r2SCAN-D4/SMD//B3LYP-D4 predicts that the aqueous cleavage of the Si-Ge bond of SiF3-Ge(GeH3)3 (a cluster model of SiGe) by F⁻ (3 further explicit waters, etchant at 1 mol/L, associative path) (remark: this method missed its lab check; no saddle was found, so a constrained structure stands in for it) has an activation free energy from the separated reactants to the first transition state (Si–F bond formation) at 25 °C of 30.5 kJ/mol. r2SCAN predicts that HfC [Fm-3m] ([100] tensile deformation with full transverse and shear relaxation) has a Hf-C bond length (most elongated bond of this type) under a tensile strain of 0% of 2.320 angstrom, a Hf-C bond length (most elongated bond of this type) under a tensile strain of 1% of 2.344 angstrom, a Hf-C bond length (most elongated bond of this type) under a tensile strain of 2.5% of 2.378 angstrom, a Hf-C bond length (most elongated bond of this type) under a tensile strain of 5% of 2.436 angstrom and a Hf-C bond length (most elongated bond of this type) under a tensile strain of 7.5% of 2.494 angstrom. RPBE on r2SCAN geometries gives Mg on Ni's site in Ni3Si [Pm-3m] (remark: not checked against measurements) a dissolution energy of Mg with elemental bulk Mg and Ni as reference states of 0.77 eV. PBEsol on HSE06 geometries predicts that the Nb–Zr complex (Nb_Hf–Zr_Hf) in monoclinic HfO2 (charge 0, spin 1/2, about C1 symmetry, nucleus: Nb with 7 O at 2.00 to 2.26 Å, part of the defect and with the most spin) has an integrated spin magnetization in the atom's Voronoi volume of 0.683 electrons. rev-vdW-DF2 predicts that Cp adsorbed on Ni/Si-terminated NiSi(111) precovered with 10.4 O per nm² (supercell area of 1.16 nm²) (remark: the layer has a lower arrangement that the search missed; the search may have missed a lower arrangement of the layer; may include a further rebuilding of the surface) has a q_ads (Bader) of -1.55 e, a work function shift upon adsorption of -0.49 eV and a maximum harmonic vibrational wavenumber of the adsorbate of 3114 1/cm. RPBE//r2SCAN+rVV10 predicts that the etch step (*Ge)(*GeH)(*Si)Si(OH) + HCl(g) → (*GeH)(*Si)SiCl(OH) + *GeH (HCl breaking the Si-Ge back bond) on dimerized Si0.5Ge0.5(100) with OH at the Si end and H at the Ge end of each dimer, on alternating sides of the row (Si site with initial bond lengths Si–O 1.66 Å, Si–Si 2.36 Å, Si–Ge 2.39 and 2.47 Å, cleavage of the 2.39 Å bond, 1.22 nm² surface cell) (remark: not checked against measurements; one random arrangement of the alloy) has an E_ads = E(surface + reactant) − E(surface) − E(reactant) of -0.15 eV and an E(product) − E(separated reactants) of 0.22 eV. PBEsol ΔSCF on r2SCAN+rVV10 geometries predicts that a surface W atom (bonded to H, 2 O and 10 W; 1.1 Å below the adsorbate-free surface's top heavy atom) beside the adsorbed product of the step NH3 → NH2* + H* (NH3 dissociates at a bond to H) on p(2×1)-O/W(110) (0.5 ML, threefold hollow) (θ = 0.88 nm⁻²) (remark: its lab check passed, but had no case like this; the product may have lower forms) has a W 4f7/2 core-level binding energy relative to EF (calibrated against one experimental peak) of 31.76 eV and a W 4f7/2 binding energy shift relative to the substrate peak of 0.37 eV. optB88-vdW on rev-vdW-DF2 geometries gives an ordered monolayer of the sulfonic acid C10H5F17O3S (R-SO3H → RSO3* + H*, R = 1H,1H,2H,2H-perfluorodecyl, H* on a surface anion) on clean rutile SnO2(110) slab (packing density 1.86 molecules/nm², 2 per supercell) (remark: not checked against measurements; sensitive to the slab's thickness) an energy change per molecule on reaction of the gas with the uncoated surface (negative if energy is released) of -4.17 eV. r2SCAN on r2SCAN+rVV10 geometries predicts that a surface O atom (bonded to 2 Zr, and to Mg of the adsorbate; level with the adsorbate-free surface's top heavy atom) beside intact adsorbed MgCp2 on bare monoclinic ZrO2(-111) (coverage 0.75 per nm²) (remark: partly dissociated, with a bond stretched by over 18%) has an atoms-in-molecules (AIM) charge on O in the ground state of -1.35 e and a final-state Bader charge of O, including the core-hole charge of -0.82 e. r2SCAN gives decohesion at a (100) layer of interstitial hydrogen atoms in Ir [Fm-3m] (27.08 H atoms/nm² (2 per primitive in-plane cell), charge-neutral supercell, cleavage plane between atomic layers 1.92 Å apart, H in the crystal prior to cleavage) (remark: the guests by themselves already part the crystal) a Bader charge on H of -0.12 e, a nearest H–Ir separation of 1.786 angstrom and an elongation along the sheet normal of 2.38 angstrom. r2SCAN molecular dynamics gives the recoil ejection of H2O from the surface of α-cristobalite SiO2(101) with 4.9 single silanols per nm², then modified (added HCl: 0.6 per nm²) (kick along the outward normal to the group H2O as a whole, which has no covalent bonds to the surface and whose O lies 0.34 Å below the highest atom, 1.63 nm² cell at 0 K) (remark: not checked against measurements; may be off, as the trajectory didn't conserve energy well; the threshold for a recoil of one of its atoms alone could be quite different) a critical recoil energy of 0.689 eV and a threshold recoil energy / frozen-atom removal energy of 0.98. LAK on r2SCAN geometries gives a Ga atom (neighbours O at 1.83, 1.86, 1.91 and 1.93 Å; nearest metal Ga at 2.72 Å; 2.26 Å from the defect) at an O vacancy (charge +2; the missing O was bonded to 3 Ga; nearest metals Ga at 1.8 Å, Ga at 2.3 Å, Ga at 2.4 Å, Ga at 2.5 Å and In at 3.5 Å) in a-InGaO (In:Ga = 1:5) (remark: such values missed their lab check; a learned potential made the glass) a ⁷¹Ga quadrupolar coupling constant C_Q of 32.7 MHz and an asymmetry parameter of the nuclear quadrupole interaction of 0.39. r2SCAN predicts that polar orthorhombic (Pca21) ZrO2 with Ca on 3.12% of the cation sites and W on 3.12% of the cation sites (stress-free, one quasi-random Zr30CaWO64 cell, single domain, axis 1 the long one and 3 along the polarization as counted from fluorite) (remark: not checked against measurements) has a d33 of -2.2 pm/V, a d31 of -6.8 pm/V, a d32 of -2.8 pm/V, a d15 of -5.0 pm/V, a d24 of 8.8 pm/V and a substrate-clamped piezoelectric response d33,f along c of -4.69 pm/V. r2SCAN predicts that Ge on Y's site next to Si on Y's site in cubic Y2O3 [Ia-3] (charge +2, C1 symmetry, local vibrational mode: the 4th highest of 4 found about its light atoms) has a fractional contribution to the mode's kinetic energy from the largest contributor of 3 oxygen atoms 1.69 Å from the defect's silicon of 0.32, a KE(O)/KE(mode) for O at 1.69 Å from defect Si (2nd highest ratio of 3 such atoms) of 0.31, a fractional contribution of the defect's silicon atom to the kinetic energy of the mode of 0.13, a mode kinetic energy fraction on O at 1.69 Å from the defect Si atom (3rd highest value among 3 such neighbors) of 0.08, a normalized kinetic energy distribution (KED) weight in the mode for a neighboring O atom 1.66 Å away from the defect's Si of 0.07 and a fraction of the mode's kinetic energy on a nearby O atom of 0.03. RPBE gives the F–vacancy complex (F_i–V_Cu) in CuAl [C2/m] (V_Cu(4i) whose nearest neighbor is Al at 2.49 Å, β = 125°) (remark: not checked against measurements; a lower pair with a displaced host atom isn't counted) a formation energy above that of the most favorable F site, at the Cu-rich extreme where the formation energy of a native defect falls to zero of 0.15 eV, a formation energy above that of the most favorable F site, at the Al-rich extreme where the formation energy of a native defect falls to zero of 0.15 eV and a relative formation energy of F (most stable site = 0) at chemical potentials midway between the two limits of 0.15 eV. r2SCAN predicts that titanium impurity atoms dissolved in Mo3Al [Pm-3n] (chemical potentials bounded by the elemental phases or spontaneous vacancy formation, competing compounds not considered) (remark: this method missed its lab check; this route is in doubt) has an equilibrium activation energy Q for diffusion via Mo vacancies in the Mo-rich limit, measured from its lowest-energy site of 6.81 eV and an Al-rich equilibrium activation enthalpy of diffusion via V_Mo, with its most stable site as the zero of energy of 6.46 eV. HSE06 on r2SCAN geometries predicts that O_P at the In core of the perfect 60° dislocation in InP [F-43m] (Burgers vector 1/2⟨110⟩, line along ⟨110⟩, glide plane (111), core structure: glide set, with a 5/7 ring and a single period, one defect per 16.7 Å of line) (remark: not checked against measurements) has a thermodynamically stable defect charge state at the core, midgap Fermi level of 1 e, an equilibrium charge state q in the bulk for EF = E_VBM + Eg/2 of 1 e and a charge transition level ε(+1/0) in the bulk, relative to the VBM of 1.14 eV. r2SCAN+rVV10 gives the reaction Mo(CO)6 → Mo(CO)5* + CO* (dissociative adsorption) on bare Co(0001) facet (0.84 nm² supercell) (remark: the product has a lower form) a change in the product's energy relative to the separated reactants on including ZPE of -0.08 eV. r2SCAN predicts that interstitial F in non-crystalline In-Ga oxide of metal ratio In:Ga = 1:1 (q = -1, F present as a fluoride ion with F–Ga 2.00 Å, F–Ga 2.13 Å, F–In 2.31 Å) (remark: a learned potential made the glass) has an ω_max of the defect (harmonic, host fixed) of 392 1/cm and a Bader charge q_Bader of that F of -0.80 e. RPBE//rev-vdW-DF2 gives SiCl2I2 surface species on a Mo5Si3(110) slab with silicon termination (remark: the same calculation in rev-vdW-DF2 missed its lab check) an E_ads (negative if bound) of 0.39 eV and a formation energy (gas-phase reference states: HCl, SiH4, HI, H2) of -2.11 eV. r2SCAN+rVV10 gives the etch step (*Ge)2(*GeH)GeH + Br(g) → (*Ge)2(*GeH)Ge• + HBr(g) (Br• taking H) on hydrogen-passivated Ge(100)-2×1 surface with one hydrogen atom on each dimer atom (cell area 1.28 nm²) (remark: not checked against measurements; the path is probably at a poor site) a desorption energy E_des of the volatile product of 0.28 eV. RPBE//rev-vdW-DF2 predicts that splitting of (CH3)2NNH2* into N(CH3)2* and NH2* on the (110) face of molybdenum with preadsorbed iodine at 5.3 × 10¹⁴ cm⁻² (supercell area of 1.12 nm²) (remark: the barrier may be too high, as the path starts above the reactants' lowest state; the layer rearranges into a higher form than its reference, and a lower one may exist) has a ΔΔE_TS (covered − clean, each vs. gas phase) of 1.76 eV. r2SCAN-D4//ωB97X-D3(BJ) predicts that the bimolecular oxidative-addition reaction between Ir(CH2CHCH2)(CO)3(g) and CH4(g) producing IrH(CH2CHCH2)(CH3)(CO)3(g) (remark: the same calculation in ωB97M-V missed its lab check on transition metals' reaction enthalpies) has a ΔH of reaction at 298 K of 72.7 kJ/mol. ωB97M-V//ωB97X-D3(BJ) predicts that the gas-phase dissociation CoCp(CO)(NMe3)⁺ → CoCp(NMe3) + CO⁺ (remark: not checked against measurements; the double hybrid and the other functionals disagree) has a dissociation energy at 0 K of 9.59 eV. HSE06 predicts that an N vacancy near the interface of Si3N4 on the polar faces of Al0.25Ga0.75N (5.0 Å inside a-Si3N4, from interface 1, the metal face (0001) of Al0.25Ga0.75N against Si3N4, at a 3-fold Si-coordinated site) (remark: one site in one model; a metastable level; includes a wider rearrangement of the stack; the carrier is trapped on other atoms nearby; its rebonding leaves an atom further out short of a bond; this method missed its lab check; includes rebonding) has a mass-weighted displacement ΔQ between charge states +3 and +2 of 18.3 amu^½ Å. optB86b-vdW on r2SCAN geometries gives substitutional Ti on the Al site (Ti_Al) in AuAl2 [Fm-3m] (chemical potentials bounded by the elemental phases or spontaneous vacancy formation, competing compounds not considered) (remark: not checked against measurements) a heat of solution of bulk titanium at the Au-rich limit of -0.09 eV and a heat of solution of bulk titanium at the Al-rich limit of 0.58 eV. HSE06 predicts that V_O with added H near the a-HfO2/a-SiO2 interface (2.7 Å into the a-HfO2 from interface 1) (remark: one site in one model; a metastable level; the passivant doesn't stay bonded at the defect; this method missed its lab check) has an E(+2/+1) − EV, with EV of amorphous HfO2 of 1.55 eV. r2SCAN predicts that substitutional Si at the Ta site in an amorphous Ta2O5 stack between TiN(001) electrodes with 5.2 extra O/nm² (2.7 Å from the outermost electrode layer at interface 1, site with 1 N + 6 O nearest neighbours, areal density 8.6×10¹³ cm⁻²) (remark: one site in one model; not checked against measurements) has a formation energy at the electrode's Fermi level (against Si and bcc Ta) of 1.84 eV. PBEsol on HSE06 geometries predicts that the Ga–S complex (Ga_Si–S_C) in 4H-SiC [P6_3mc] (4H polytype, charge 0, spin 1/2, on the hexagonal site of C and the hexagonal site of Si, about C1 symmetry, nucleus: S with 3 Si at 2.16 to 2.19 Å and 1 Ga at 2.28 Å, part of the defect, 2.19 Å from the atom with the most spin) (remark: may not be the lowest state of this charge; the cell is far too small for this state; sensitive to the k-mesh) has a ³³S NQCC of 5.55 MHz and an integrated spin magnetization in the atom's Voronoi volume of 0.024 electrons. r2SCAN-D4//ωB97X-D3(BJ) gives the gas-phase dissociation Pt(CO)2(PMe3) → Pt(CO)(PMe3) + CO (remark: not checked against measurements) an energy required to break the bond at T = 0 K of 1.27 eV. ωB97M-V/SMD//B3LYP-D4 with 12 explicit outer waters and a learned potential's vibrations gives the aqueous conversion of [Hf(C4H3O5)(OH)(H2O)3] (capped octahedral, singlet, ligand bound by 1 alcohol O and 2 carboxyl O) to [Hf(C4H4O5)(OH)2(H2O)2] (pentagonal bipyramidal, singlet, ligand bound by 1 alcohol OH and 2 carboxyl O, protonated at coordinated alcohol O) (balanced by liquid water; ligand, in any protonation state: L-malate) (remark: not checked against measurements; unsure by about 10 kJ/mol) a standard ΔG at 25 °C of 17.0 kJ/mol. ωB97M-V/SMD//B3LYP-D4 gives the aqueous cleavage of the Ge-Ge bond of Ge(OH)-Ge at a corner of a ten-atom cage cut from germanium and capped with H, as on a (111) face (a cluster model of germanium) by F⁻ (adduct-free direct pathway, 1 M etchant, 3 added explicit waters) (remark: this method missed its lab check; no saddle was found, so a constrained structure stands in for it) a free energy of TS1 (forming Ge-F, breaking Ge-Ge) relative to isolated reactants at 25 °C of 108.5 kJ/mol.